Simulation summary

Q: What does r2SCAN give for AlGa3N4 [Cm] (remark: signs depend on the cell's orientation)?
A: The r53 (electronic contribution) is 0.05 pm/V.

Q: What does r2SCAN give for Al5As3S3 [Pmm2] (remark: signs depend on the cell's orientation)?
A: The r51 (electronic contribution) is -1.45 pm/V, the r23 (electronic contribution) is 1.55 pm/V, the r42 (electronic contribution) is 1.47 pm/V, the r13 (electronic contribution) is -1.42 pm/V and the r33 (electronic contribution) is -0.45 pm/V.